DFT results

crystal & space group & case & functional & V/N [Å^3/atom] \\
\hline
Ge$_{2}$Si & P-3m1, no. 164 & - & GGA-PBE & 22.6 \\
CrCoBr4 & Cmmm & - & SevenNet-l3i5 (machine-learned potential) & 25.1 \\
HfNbB$_{2}$ & Pmn2$_{1}$, no. 31 & - & PET-OMAD-S (machine-learned potential) & 11.9 \\
CdGeN2 & P3m1 & +1% biaxial strain in the (10-10) plane & MACE-MPA-0 (machine-learned potential) & 14.1 \\